Computed values

PBEsol predicts that the (112̄0) face of NiNbP₂ (space group P6₃/mmc) (t_film = 8.4 Å) has a work function φ of 4.5 eV.

optPBE-vdW gives the (110) face of TiNi₂Ga (space group P4/mmm) (t_film = 4.3 Å) a work function φ of 4.4 eV.

HSE06 gives the (110) face of Ba₄MgIn (space group P4/mmm) (t_film = 6.0 Å) a work function φ of 2.4 eV.

optB88-vdW gives a (110) slab of BaZn (slab thickness of about 11 Å) a work function φ of 1.4 eV.

PBEsol gives the (001) face of VAu₈ (space group I4/mmm) (t_film = 4.0 Å) (remark: not the ground state) a work function φ of 5.3 eV.

PBEsol predicts that the (101̄0) face of Mg₃La₃AuIn₂ (space group P6̄2m) (t_film = 6.6 Å) has a work function φ of 2.9 eV.

HISS predicts that the (101̄0) face of SrAu₆Ge (space group R3̄m) (t_film = 9.9 Å) has a work function φ of 4.3 eV.

r2SCAN predicts that the (112̄0) face of WCo (space group R3̄m) (t_film = 8.0 Å) has a work function φ of 4.1 eV.